Computed values

| Formula | Symmetry | Method | Number of electrons in occupied 5d states per Gd atom | Barycentre of the filled part of the Gd 5d band referenced to the valence band edge Ev [eV] | Number of electrons in occupied 4f states per Gd atom | Barycentre of the filled part of the Gd 4f band referenced to the valence band edge Ev [eV] | Number of electrons in occupied 4d states per Tc atom | Barycentre of the filled part of the Tc 4d band referenced to the valence band edge Ev [eV] |
|---|---|---|---|---|---|---|---|---|
| Tc2Gd5O12 | C2/m | r²SCAN | 1.2 | -3.54 | 7.1 | -3.24 | 4.7 | -4.22 |